Simulation summary

Compound & Space group & System & Theory & Remark & Result \\
\hline
Pb5CdSe3Te3 & Pmm2 & neutral Te vacancy (V_Te) (site 3 of 3), calculated in a cell of 24 atoms & r²SCAN & - & average nearest-neighbor outward relaxation at the defect site -0.104 Å; maximum change in position of a host atom 0.446 Å \\
Sr2Ag2In & C2/c & (010)-oriented surface, 9.1 Å thick film & mBEEF & doubtful: it includes the strain energy of another functional's geometry & surface energy σ 0.7 J/m2 \\
ordered Cd0.5Zn0.5S & Pmc21 & (010)-oriented surface, 20.6 Å thick film & HSE & - & IP 6.5 eV \\
Zr6AuSn2 & P31m & neutral Au antisite on the Zr site (Au_Zr) (13-fold site), calculated in a cell of 27 atoms & HSE12s & - & density of states within about 0.4 eV of the Fermi energy 0.728 states/eV per atom \\
Al2Te5 & C2/m & sheet, 2 layers & HISS+SOC & - & IP 5.4 eV \\
Sr2Ca2Zn3 & R-3m & (10-11)-oriented surface, 8.9 Å thick film & HSE12 & - & work function φ 2.8 eV \\
TaW2Mo4 & Cm & - & r²SCAN & - & separation of the closest pair of atoms 2.717 Å \\
CuSnBiSe3 & P21/m & (001)-oriented surface, 8.8 Å thick film & r²SCAN & - & IP 4.7 eV \\
ordered Nb3Al0.5Ga0.5 & Pm-3 & - & LDA & doubtful: it includes the strain energy of another functional's geometry & enthalpy of formation -0.2 eV per atom \\
LaPtBN & P4/nmm & - & LDA & - & density of states within about 0.2 eV of the Fermi energy 0.324 states/eV per atom \\
Pt9AuCu2 & P4/mmm & - & optPBE-vdW & - & density of states within about 0.4 eV of the Fermi energy 0.959 states/eV per atom \\
Cu2HgSiSe4 & Pmn21 & Co substituting for Cu, 1 in 8 & HSE & doubtful & calculated max. energy gap near E_F 0.636 eV \\